GGA-PBEsol run on Na4TlCl4Br [R-3m, No. 166] (remark: without LO-TO splitting) finished: top optical phonon = 236 cm-1
rev-vdW-DF2 run on MoSeTe [P-3m1] finished: lattice constant a = 3.425 Å, lattice constant c = 13.60 Å, density = 7.272 g/cm³, mean distance to the nearest neighbour = 2.612 Å, mean spacing of the layers = 6.801 Å
MACE-MPA-0 (machine-learned potential) run on tetragonal cesium superoxide(001) slab, 7.1 Å film finished: surface energy = 0.17 J/m2
r2SCAN meta-GGA run on Hf2ZrTiSi4 [Pm, No. 6], neutral silicon vacancy (site 1 of 4), 32-atom cell, from the pure elements (remark: doubtful: it includes the strain energy of another functional's geometry) finished: defect formation energy = 2.74 eV
GGA-PBEsol run on HfZrSi2O8 [C2/m], neutral Si vacancy, 36-atom cell finished: mean outward shift of the defect site's first shell of neighbours = 0.555 Å, largest shift of a host atom = 0.903 Å
PBE+D3(BJ) run on NbWS2Se2 [P-6m2, No. 187], antimony atom occupying a niobium lattice site, 1 in 4 finished: lattice constant a = 3.240 Å, lattice constant c = 12.99 Å, mean distance from the doped site to its 6 nearest neighbours = 2.823 Å, change in volume per atom = 3.074 %
r2SCAN meta-GGA run on CaCd2C3N6(010) slab [C2/m, No. 12], 5.3 Å film finished: ionization energy = 5.35 eV
PET-OMat-S (machine-learned potential) run on GeSiN2O(100) slab [P21, No. 4], 4.8 Å film finished: surface energy = 1.61 J/m2
DFT-LDA run on ScGeBiTe4 [R3m, No. 160], freestanding sheet, 1 layer (remark: doubtful) finished: electron affinity = 3.82 eV
GGA-PBE run on Pt2CoNiCu4Al8 [Fmm2] finished: mean distance from Co to its 14 nearest neighbours = 2.746 Å
SCAN run on InAlSb2(11-20) slab [R3m, No. 160], 9.1 Å film finished: calculated band gap = 0.98 eV
r2SCAN meta-GGA run on GeIn2Te4, neutral Ge-on-In antisite in a sheet, 28-atom cell finished: density of states within about 0.4 eV of the Fermi level = 0.289 states/eV per atom